Computed values

Task: estimate the MACE-MPA-0 (machine-learned potential) result for Zr2TiPt2NiGe3 (#44).
Answer: compression modulus 155 GPa

Q: What does DFT (PBEsol) give for HfZrIr3W (#160)?
A: The compression modulus is 263 GPa.

Q: What does DFT (PBEsol) give for BaSr2Fe2O6 (#139) (remark: not the ground state)?
A: The compression modulus is 95 GPa.

Q: What does MACE-MPA-0 (machine-learned potential) give for ZnCo3Te4O12 (P-1) (remark: not the ground state)?
A: The compression modulus is 94 GPa.

Q: What does PET-OMat-S (machine-learned potential) give for Sr2AuN (#11)?
A: The compression modulus is 44 GPa.

Task: estimate the PET-OMAD-S (machine-learned potential) result for ZrNbSb (#139).
Answer: compression modulus 129 GPa

Task: estimate the r2SCAN meta-GGA result for Co3Pt2NiSi3 (#156).
Answer: compression modulus 212 GPa

Q: What does DFT (PBEsol) give for Sr9Sn3O2 (P-3m1)?
A: The compression modulus is 38 GPa.

Task: estimate the MACE-MPA-0 (machine-learned potential) result for Mn2Pt5Zn (Pbam).
Answer: compression modulus 217 GPa

Task: estimate the MACE-MPA-0 (machine-learned potential) result for thallium nitrite (TlNO2) (#152).
Answer: compression modulus 22 GPa

Task: estimate the DFT (PBEsol) result for IrRhGa8Al2 (#97).
Answer: compression modulus 107 GPa

Q: What does PET-OMat-S (machine-learned potential) give for LaY2B6 (#166)?
A: The compression modulus is 133 GPa.

Q: What does rVV10 give for Ge3AsP2 (C2/m)?
A: The compression modulus is 36 GPa.

Task: estimate the MACE-MPA-0 (machine-learned potential) result for Ru2Co7Cu7 (#156).
Answer: compression modulus 165 GPa

Task: estimate the PET-OMat-S (machine-learned potential) result for Zr2Ti3Ni2 (#12).
Answer: compression modulus 115 GPa

Task: estimate the DFT (PBEsol) result for Mg2ZnCdS3Se (#38).
Answer: compression modulus 59 GPa